DFT results

With r2SCAN, we obtain for LaZrSi (P4/nmm) a net magnetization of 0.10 μ_B/atom.

Calculations on AcRu2Si2 (I4/mmm) with PBE yield a volumetric mass density of 8.48 g/cm3, a decomposition energy (negative if stable) of -140 meV atom⁻¹, an atomization energy per atom of 6.08 eV/atom and a density of states at the Fermi energy of 0.35 per eV per atom.

Calculations on the (01-12) surface of AuAcO2 (R-3m) with r2SCAN+rVV10 yield a γ_surf of 0.69 J/m^2.

With r2SCAN+rVV10, we obtain for Zr2Bi2H (P-4m2) a volumetric mass density of 9.39 g/cm3, an atomization energy per atom of 4.37 eV/atom and a density of states at the Fermi energy of 0.281 per eV per atom.

With r2SCAN, we obtain for Pt3Cu2Zn (Immm) an E_form of -0.33 eV/atom.

With LDA, we obtain for the Ti/2-layer AlP/GaP(110) stack an electron barrier height of 1.87 eV, a separation work of 2.51 J/m^2 and a slope parameter S of 0.11.

Calculations on ZnTe, doped with 10^20.2 cm⁻³ As, grown at 1000 °C with anion share 0.23 and 10^−1 bar of hydrogen, annealed at 500 °C with HSE (33% exact exchange) defect and phase energies in mass action yield a log10 dopant solubility [cm^-3] of 19.80 and a solute supersaturation Δμ of 0.168 eV.

Calculations on Na4PbO4 (P-1) with r2SCAN yield a volume per atom of 15.4 Å^3/atom.

With r2SCAN, we obtain for CaThCu2Si2 (P-3m1) a net magnetization of 0.00 μ_B/atom.

Calculations on GeI2 (R-3) with r2SCAN+D4 yield a volumetric mass density of 4.86 g/cm3 and a decomposition energy (negative if stable) of 42 meV atom⁻¹.

Calculations on LiCa (Pm-3m) with PBEsol yield a volume per atom of 30.6 Å^3/atom.

Calculations on La3ThN4 (R3m) with r2SCAN yield an E_form of -1.59 eV/atom.